Calculated properties

## beta-Y2NCl3 (space group C2/m, monoclinic), +2.4% uniaxial deformation along [010], cell otherwise fixed
r2SCAN results
mean distance to the nearest neighbour: 2.512 Å
shortest distance from N to its first shell of neighbours: 2.232 Å
longest distance from N to its first shell of neighbours: 2.319 Å

## La3AgO6 (space group P2/m, monoclinic), with the lattice vectors of La3CuO6
r2SCAN results
mean distance to the nearest neighbour: 2.157 Å
mean distance from the Ag site to its 4 nearest neighbours: 1.980 Å

## Nb5CuAl4 (space group P4/mmm, tetragonal), (110)-plane biaxial strain: +1.6%, cell clamped out of plane
r2SCAN results
mean distance to the nearest neighbour: 2.816 Å
shortest distance from Cu to its first shell of neighbours: 2.777 Å
longest distance from Cu to its first shell of neighbours: 2.832 Å

## AlNb3 (space group Immm, orthorhombic), with the lattice vectors of AlW3
r2SCAN results
mean distance to the nearest neighbour: 2.675 Å
mean distance from the Nb site to its first shell of neighbours: 2.861 Å

## MnPd8 (space group I4/mmm), -1.5% biaxial strain in the (110) plane, other dimensions held
r2SCAN results
mean distance to the nearest neighbour: 2.707 Å
shortest distance from Pd to its first shell of neighbours: 2.700 Å
longest distance from Pd to its first shell of neighbours: 2.779 Å

## ZrSc2Pt3Hg3 (space group Amm2, orthorhombic), with the lattice vectors of ZrSc2Pt3Zn3
r2SCAN results
mean distance to the nearest neighbour: 2.674 Å
mean distance from the Hg site to its 4 nearest neighbours: 2.622 Å

## MoZrSeTe3 (space group P3m1), +1.5% shear strain between [11-20] and [0001]
r2SCAN+rVV10 results
mean distance to the nearest neighbour: 2.743 Å
shortest distance from Se to its first shell of neighbours: 2.658 Å
longest distance from Se to its first shell of neighbours: 2.671 Å

## TaNbNiAl (space group F-43m, cubic), with the lattice vectors of TaMoNiAl
r2SCAN results
mean distance to the nearest neighbour: 2.672 Å
mean distance from the Nb site to its 8 nearest neighbours: 2.672 Å

## NbWCo6 (space group P-3m1, trigonal), with the lattice vectors of NbWIr6
PBEsol results
mean distance to the nearest neighbour: 2.655 Å
mean distance from the Co site to its 12 nearest neighbours: 2.732 Å

## Ni3In (space group Pm-3m), +4.5% shear strain between [001] and [110]
r2SCAN results
mean distance to the nearest neighbour: 2.574 Å
shortest distance from Ni to its first shell of neighbours: 2.574 Å
longest distance from Ni to its first shell of neighbours: 2.657 Å

## Mg5Zn3 (space group Cmmm, orthorhombic), with the lattice vectors of Mg5Au3
r2SCAN results
mean distance to the nearest neighbour: 2.813 Å
mean distance from the Zn site to its first shell of neighbours: 2.897 Å

## BaNbF6 (space group Fm-3m, cubic), with the lattice vectors of SrNbF6
r2SCAN results
mean distance to the nearest neighbour: 2.010 Å
mean distance from the Ba site to its 6 nearest neighbours: 2.446 Å